Simulation summary

RhCo5Ti6 (Immm)
functional: r2SCAN
E_f: -0.5 eV per atom

C5H8N6O (P21/c)
functional: r2SCAN+rVV10
Bader volume averaged over C sites: 8.0 Å^3
Bader volume averaged over H sites: 2.9 Å^3
Bader volume averaged over O sites: 17.0 Å^3
Bader volume averaged over N sites: 18.0 Å^3